At the RPA@r2SCAN level, Co3Ge4 (C2/m) shows an E_form of 0.0 eV atom⁻¹.